Simulation summary

formula  symmetry  case  functional  remark  result
Cs2Au2Se3  C2/c  -  hybrid DFT (HSE06)  -  theoretical band-gap energy 2.13 eV
PdIn3  Cmcm, #63  -  DFT (r2SCAN)  -  formation energy per atom -0.34 eV atom⁻¹
Ba3Pb5  Cmcm, #63  -  DFT (r2SCAN)  -  formation energy per atom -0.68 eV atom⁻¹
ThTaN3  R-3c, #167  compare: elements  DFT (LDA)  -  LDA equilibrium volume 12.65 Å^3/atom; LDA-calculated formation enthalpy ΔHf at 0 K -1.762 eV atom⁻¹
La2Ru2Cd  P4/mbm  -  DFT (r2SCAN)  -  ρ_calc 8.39 g cm⁻³; atomisation energy per atom 4.46 eV atom⁻¹; density of states at the Fermi energy 0.85 per eV per atom
GaTaF6  R-3, #148  -  r2SCAN+U  -  ρ_calc 4.27 g cm⁻³; energy relative to the most stable decomposition products 42 meV per atom
PdSeS  Pc  -  r2SCAN+rVV10  -  net magnetization 0.00 μB per atom
lithium thiophosphate  P-43m, #215  -  DFT (r2SCAN)  -  ε∞ (r2SCAN) 3.85
cubic rubidium antimonide  -  -  diffusion Monte Carlo on cohesion (with LDA's fixed nodes, against r2SCAN+rVV10)  -  ΔE_coh (DMC − DFT) -0.08 eV atom⁻¹
Nb4Se  P42/m  -  DFT (r2SCAN)  -  formation energy per atom -0.37 eV atom⁻¹
Fe2BeGe2  Pnma, #62  -  DFT (r2SCAN)  -  ρ_calc 7.15 g cm⁻³; energy relative to the most stable decomposition products 135 meV per atom; atomisation energy per atom 4.14 eV atom⁻¹; density of states at the Fermi energy 0.34 per eV per atom
Ce3Th2O10  C2/m  -  r2SCAN+U  -  formation energy per atom -3.97 eV atom⁻¹
La2FeSb4  P-4m2  -  DFT (r2SCAN)  -  volume 28.6 Å^3/atom
BaNiO2  Fdd2, #43  -  a study of an altermagnet's splitting in HSE06 (with r2SCAN+U's k-mesh correction)  -  average altermagnetic spin splitting (HSE06) 0.071 eV
MnFe  P4/mmm, #123  -  DFT (r2SCAN)  -  maximum atomic magnetic moment μ_max 3.50 μB; saturation magnetisation μ_0M_s 1.15 T; absolute DOS spin polarization at EF 29 %; magnetic energy difference ΔE = E_other − EFM (lowest-energy other order) -117 meV per magnetic atom
K2LiVS4  Fddd, #70  -  r2SCAN+rVV10  -  volume 25.0 Å^3/atom
Y2FeCo3  P63/mmc, #194  -  DFT-PBEsol  the magnetic order is undecided  maximum atomic magnetic moment μ_max 2.17 μB; saturation magnetisation μ_0M_s 0.58 T; absolute DOS spin polarization at EF 46 %; magnetic energy difference ΔE = E_other − EFM (lowest-energy other order) 0.0 meV per magnetic atom
PbSc2S4  Pnma, #62  -  r2SCAN+rVV10  -  formation energy per atom -1.79 eV atom⁻¹
ZrH4Si2O4  P-4m2  -  r2SCAN+D4  -  energy of exfoliation 10.7 meV Å⁻²
Fe(OH)3  R3c  -  r2SCAN+rVV10  -  volume 7.7 Å^3/atom
ScSn2TaO6  Pc, #7  -  r2SCAN+rVV10  -  ρ_calc 6.80 g cm⁻³; atomisation energy per atom 6.24 eV atom⁻¹
EuPtIn2  Cmcm  -  DFT (r2SCAN)  -  formation energy per atom -0.83 eV atom⁻¹
CuHg2AsSe4  Cmc21, #36  -  r2SCAN+rVV10  -  ρ_calc 7.08 g cm⁻³; energy relative to the most stable decomposition products 22 meV per atom; atomisation energy per atom 2.62 eV atom⁻¹
Rb3Pd4F12  P4/mmm  -  DFT-PBEsol  -  ρ_calc 5.12 g cm⁻³; density of states at the Fermi energy 0.17 per eV per atom
Rb2CuInCl6  Fm-3m, #225  -  HSEsol  -  formation energy per atom -1.50 eV atom⁻¹
CsBiHf2O6  Pmm2  -  hybrid DFT (HSE06)  -  theoretical direct gap Eg^dir 5.06 eV
K3AsS4  I-43m  -  HSEsol  -  formation energy per atom -0.96 eV atom⁻¹
Co4Fe5Ge3O16  C2  -  DFT (r2SCAN)  -  formation energy per atom -1.53 eV atom⁻¹
LiURuO6  P-31c, #163  -  DFT (r2SCAN)  -  maximum atomic magnetic moment μ_max 1.48 μB; saturation magnetisation μ_0M_s 0.00 T; magnetic energy difference ΔE = E_other − EFM (lowest-energy other order) -24 meV per magnetic atom
Ba5Mn2Te2F10  R-3m, #166  -  r2SCAN with spin-orbit coupling in second variation  -  μ_orb of the most magnetic atom (r2SCAN) 0.030 μB
NiTe3  R-3c  -  r2SCAN+rVV10  -  ρ_calc 7.76 g cm⁻³; energy relative to the most stable decomposition products 101 meV per atom; atomisation energy per atom 3.19 eV atom⁻¹; density of states at the Fermi energy 0.43 per eV per atom
Zr4Nb5Ga  P4mm, #99  -  DFT-PBE  -  volume 19.8 Å^3/atom